DFT results

Compound  Symmetry  System  Theory  Substitution energy [eV]
ZrCuGa  No. 216  Sc at the Zr position (Sc_Zr), 1-in-8 replacement  PBEsol  0.27
Sc₂TiZnN  No. 10  Al at the Zn position (Al_Zn), 1-in-6 replacement  HSE06  -0.53